DFT results

When SnPb5S5Te in P3m1, no. 156 (biaxially strained by -1% in the (0001) plane) is calculated with r2SCAN+rVV10, the energy relative to the unstrained structure is 1.314 meV/atom and the avg. in-plane stress (+ = tension) is -0.693 GPa.

When ScPdSn in P-62m (+2% uniaxial strain along [0001], other dimensions held) is calculated with v2-sregTM, the calculated bandgap is 0.00 eV.